Compound & Case & Method & Remark & EA [eV] \\
\hline
GeBiSbTe4 & sheet & DFT (PBEsol) & doubtful & 4.28 \\
ordered W$_{0.5}$Mo$_{0.5}$S$_{2}$ & 2D slab, +4% biaxial strain in its plane & r2SCAN meta-GGA & - & 4.89 \\
WSSe & sheet, +1.6% biaxial strain in its plane & PBE0@PBE & doubtful & 3.64 \\
antimony(III) sulfide & 2D slab & DFT (PBE) & - & 5.19 \\
hafnium nitride iodide & 2D slab, +2% biaxial strain in its plane & HSEsol & - & 3.95 \\
BiGe$_{2}$SbS$_{5}$ & 2D slab, +0.75% biaxial strain in its plane & DFT (PBEsol) & doubtful & 5.12 \\
TiSTe & sheet, on the lattice of HfSTe & r2SCAN meta-GGA & doubtful & 4.87 \\
GeSb2SeTe3 & sheet & HSE06 hybrid DFT & doubtful & 4.66 \\
PtZrTiS$_{6}$ & 2D slab & DFT (PBEsol) & - & 5.29 \\
lead sulphide & 2D slab & DFT (PBEsol) & - & 2.90 \\
ordered In$_{0.5}$Ga$_{0.5}$S$_{0.25}$Se$_{0.75}$ & 2D slab, +4.8% biaxial strain in its plane & r2SCAN meta-GGA & doubtful & 4.92 \\
SbInSe2Te & sheet & DFT (PBEsol) & doubtful & 4.14 \\